Computed values

LAK + Boltzmann transport with a constant mean free path gives cubic scandium thallium boride Sc3TlB in Pm-3m (r2SCAN structure) (remark: the same calculation in r2SCAN missed its lab check) a low-field Hall coefficient R_0 at T = 295 K of 5.49 ×10⁻¹⁰ m³/C.
HSE06 + Boltzmann transport with a constant mean free path gives trigonal zirconium copper phosphide ZrCu2P2 in P-3m1 (r2SCAN structure) (remark: the same calculation in r2SCAN missed its lab check; the mean Hall coefficient's sign depends on the scattering that is assumed) a weak-field ordinary Hall coefficient at 295 K with the magnetic field along the a axis of -10.1 ×10⁻¹⁰ m³/C, a low-field ordinary Hall coeff. (295 K, B ∥ c, n-type negative) of 12.1 ×10⁻¹⁰ m³/C and a low-field ordinary Hall constant at 295 K, averaged over field directions (positive if hole-like) of -2.68 ×10⁻¹⁰ m³/C.
HSE06 + Boltzmann transport with a constant mean free path predicts that MgCu2 in Fd-3m (r2SCAN structure) (remark: the same calculation in r2SCAN missed its lab check) has a low-field Hall coefficient R_0 at T = 295 K of -1.17 ×10⁻¹⁰ m³/C.
LAK + Boltzmann transport with a constant mean free path predicts that orthorhombic LaNi2AsN in Cmcm (r2SCAN structure, axes a < c < b) (remark: the same calculation in r2SCAN missed its lab check; a component's sign depends on the scattering that is assumed) has a weak-field ordinary Hall coefficient at 295 K with the magnetic field along the a axis of 1.30 ×10⁻¹⁰ m³/C, a 295 K ordinary Hall coeff. (low field, B along b, − for electrons, + for holes) of -0.302 ×10⁻¹⁰ m³/C, a low-field ordinary Hall coeff. (295 K, B ∥ c, n-type negative) of -0.849 ×10⁻¹⁰ m³/C and a low-field ordinary Hall constant at 295 K, averaged over field directions (positive if hole-like) of 0.050 ×10⁻¹⁰ m³/C.
PBEsol + Boltzmann transport with a constant mean free path predicts that antifluorite Ir2P (r2SCAN structure) (remark: the same calculation in r2SCAN missed its lab check; the lattice has imaginary phonons at 295 K in one or more functionals) has a low-field Hall coefficient R_0 at T = 295 K of 2.28 ×10⁻¹⁰ m³/C.
r²SCAN + Boltzmann transport with a constant relaxation time gives ScRuSi in Pnma (r2SCAN structure, axes b < a < c) (remark: this method missed its lab check on Hall coefficients for a constant mean free path; so anisotropic that a polycrystal's value can lie far from the mean) a weak-field ordinary Hall coefficient at 295 K with the magnetic field along the a axis of 1.32 ×10⁻¹⁰ m³/C, a 295 K ordinary Hall coeff. (low field, B along b, − for electrons, + for holes) of 2.29 ×10⁻¹⁰ m³/C, a low-field ordinary Hall coeff. (295 K, B ∥ c, n-type negative) of 3.87 ×10⁻¹⁰ m³/C and a low-field ordinary Hall constant at 295 K, averaged over field directions (positive if hole-like) of 2.49 ×10⁻¹⁰ m³/C.
LAK + Boltzmann transport with a constant relaxation time gives tetragonal scandium copper silicide ScCu2Si2 in I4/mmm (r2SCAN structure) (remark: the same calculation in r2SCAN missed its lab check on Hall coefficients for a constant mean free path) a weak-field ordinary Hall coefficient at 295 K with the magnetic field along the a axis of 2.23 ×10⁻¹⁰ m³/C, a low-field ordinary Hall coeff. (295 K, B ∥ c, n-type negative) of 0.514 ×10⁻¹⁰ m³/C and a low-field ordinary Hall constant at 295 K, averaged over field directions (positive if hole-like) of 1.66 ×10⁻¹⁰ m³/C.
r²SCAN + Boltzmann transport with a constant mean free path gives LuCd3 in Cmcm (r2SCAN structure, axes c < a < b) (remark: this method missed its lab check; the mean Hall coefficient's sign depends on the scattering that is assumed; the bands' parts of the mean Hall coefficient nearly cancel, so unequal scattering could change even its sign) a weak-field ordinary Hall coefficient at 295 K with the magnetic field along the a axis of -0.843 ×10⁻¹⁰ m³/C, a 295 K ordinary Hall coeff. (low field, B along b, − for electrons, + for holes) of 0.310 ×10⁻¹⁰ m³/C, a low-field ordinary Hall coeff. (295 K, B ∥ c, n-type negative) of 1.78 ×10⁻¹⁰ m³/C and a low-field ordinary Hall constant at 295 K, averaged over field directions (positive if hole-like) of 0.415 ×10⁻¹⁰ m³/C.